Simulation summary

According to GGA-PBE, Sr2HfZrO6 [Fm-3m] (remark: doubtful: it includes the strain energy of another functional's geometry) has a relative total energy (Pmna phase taken as zero) of 34.88 meV atom⁻¹.
According to LDA, ordered Si0.5Ge0.5 [P63/mmc] (remark: doubtful: it includes the strain energy of another functional's geometry) has a relative total energy (Pmna phase taken as zero) of 271.7 meV atom⁻¹.